Calculated properties

HfNbC in R3m by GGA-PBEsol => formation energy -0.59 eV atom⁻¹
Cr3Si-type Ti₃Pt by LDA => formation energy -0.71 eV atom⁻¹
SrNa in Pm3̄m by PBEsol+D3(BJ) => formation energy 0.04 eV atom⁻¹
Nb₂TaCN₂ in P3m1 by r²SCAN => formation energy -1.01 eV atom⁻¹